Simulation summary

- indium gallium zinc oxide (space group R3m), Ca substitutional on In (CaIn): DD-RSH-CAM displacement of the Ca atom from the lattice site (charge +1) 0.08 Å